Calculated properties

## PbSiP2 in P3m1, No. 156, under biaxial strain of -1% in the (0001) plane
PBE+D3(BJ) results
unit-cell parameter a: 3.683 Å
cell parameter along the c axis: 8.477 Å
mass density: 4.957 g/cm^3
mean nearest-neighbour (NN) spacing: 2.341 Å
shortest center-to-vertex distance in the Si coordination polyhedron: 2.204 Å
longest Si–neighbour distance in the first coordination sphere: 2.327 Å

## Si2CGe in P3m1, No. 156, under biaxial strain of +2% in the (0001) plane
DFT-PBEsol results
unit-cell parameter a: 3.560 Å
cell parameter along the c axis: 5.904 Å
mass density: 3.607 g/cm^3
mean nearest-neighbour (NN) spacing: 2.062 Å
shortest center-to-vertex distance in the Ge coordination polyhedron: 2.145 Å
longest Ge–neighbour distance in the first coordination sphere: 2.145 Å

## Co3NiSi8 in Pm-3m, +2.4% uniaxial strain along [001]
GFN1-xTB (tight binding) results
mean atomic volume: 13.9 Å3/atom

## SiGe in Pmma, -1.2% biaxial strain in the (100) plane
DFT-PBE results
longest Ge–neighbour distance in the first coordination sphere: 2.461 Å
lattice strain perpendicular to the (100) planes: 0.568 %